First-principles data

| compound | case | functional | remark | result |
|---|---|---|---|---|
| bond scission of adsorbed CHCCHCHCCH that gives CHCCHCHCC* and H* on ruthenium (10-11) | - | rev-vdW-DF2 | this method missed its lab check | E_a from the adsorbed reactant 0.59 eV; E_TS relative to the gas-phase reactant -6.25 eV |
| reaction Al(C2H5)3* → Al(C2H5)2* + C2H5* on Al/Ni-terminated NiAl(110) precovered with 6.4 Cl per nm² | 0.94 nm² cell | r2SCAN+rVV10//rev-vdW-DF2 | the same calculation in rev-vdW-DF2 missed its lab check on clean surfaces' barriers; the layer rearranges into a higher form than its reference, and a lower one may exist; it may split as it lands; the search may have missed a lower arrangement of the layer | E_a from the adsorbed reactant 0.05 eV |